DFT results

Q: What does r²SCAN+D3(BJ) give for ordered In$_{0.25}$Al$_{0.75}$Te (space group #186)?
A: The average volume per atom is 32.3 Å3/atom.

Task: estimate the DFT (PBEsol) result for Ag$_3$Mn$_3$Se$_8$V (space group #166).
Answer: polycrystalline shear wave velocity 1.694 km s⁻¹ and Debye temperature derived from elastic moduli 210.2 K

Task: estimate the hybrid DFT (HSE06) result for Bi$_2$O$_6$W (space group #12) (-3% strain applied along the [010] axis).
Answer: computed band gap E$_g$ 3.09 eV

Q: What does PET-MAD-S 1.6 (machine-learned potential) give for ordered AgGaSe$_{0.5}$Te$_{1.5}$ (space group #42)?
A: The formation energy per atom is -0.20 eV atom⁻¹.